First-principles data

Ta4C3N (Pm-3m, #221) by HSEsol => V/N 10.7 Å³/atom
Mn2FeNiAl4 (C2/m, #12) by DFT-r2SCAN => largest atomic magnetic moment 3.16 Bohr magnetons, magnetic polarization J 0.00 T, spin polarization ratio at the Fermi energy (absolute value) 0.00 %, min(E_non-FM) − E_FM -62 meV per magnetic atom
thulium oxyorthosilicate (Tm2SiO5) (C2/c, #15) by DFT-HSE06 (remark: 4f levels left out) => calculated E_g^dir 6.42 eV
Ca5Ge2HI (I4/mcm, #140), face: (0 0 1) by a learned potential, on slabs that it relaxed and DFT didn't => weighted surface energy ⟨γ⟩ from the Wulff construction (slabs optimised with an ML potential, not with DFT) 0.64 J m⁻², surface area share of the dominant form in the equilibrium morphology (slabs relaxed by ML potential, not DFT) 33 %, flatness of the equilibrium crystal shape from slabs relaxed with a machine-learning potential rather than DFT 1.6, Wulff shape elongation (MLIP-relaxed slabs, no DFT relaxation) 1, sphericity Ψ of the Wulff construction from slabs optimized with a machine-learned interatomic potential and not with DFT 0.92, proportion of the equilibrium habit covered by {001} faces, based on MLP-relaxed slabs without DFT re-relaxation 33 %
angelellite (Fe4O3(AsO4)2) by DFT-r2SCAN => OER overpotential 0.66 V, reaction Gibbs energy ΔG of the OH-to-O step 1.89 eV, OH adsorption free energy 1.84 eV, unsigned offset of the step free energy ΔG(OH → O) from 1.6 eV 0.29 eV
Rb2NpO4 (I4/mmm) by DFT-r2SCAN => weighted surface energy of the Wulff shape 0.31 J m⁻², percentage of total facet area from the dominant form in the equilibrium morphology 67 %, elongation of the Wulff shape 1
CsGa3Th3Te3 (P-31m, #162), (0001)-oriented surface by r2SCAN+rVV10 => surface energy γ 0.30 J m⁻²
Al3RuO6 (C2, #5) by DFT-HSE06 => calculated electronic band gap 1.93 eV
Nd2Ni2In (Cmmm, #65) by DFT-r2SCAN => incompressibility 74 GPa
BaY3Pt4 (Pmmn, #59) by DFT-PBEsol => modulus of rigidity 27 GPa, modulus of elasticity 71 GPa
Ru3Zn (P2_1/m, #11) by DFT-r2SCAN => net magnetization 0.00 μ_B/atom
BeGeAs2 (I-42d), (110) surface by DFT-r2SCAN => surface energy γ 0.92 J m⁻²
Li5Ga11Sb6SiSe9S3 (P1, #1) by r2SCAN+rVV10 => heat of formation -0.70 eV per atom
Ag7CuMnGa7O8S8 (P1, #1) by DFT-r2SCAN => net magnetization 0.00 μ_B/atom
CuNbO3 (C2/c, #15) by DFT-r2SCAN => heat of formation -2.13 eV per atom
Ni7Pd (Fm-3m, #225) by DFT-r2SCAN => V/N 11.2 Å³/atom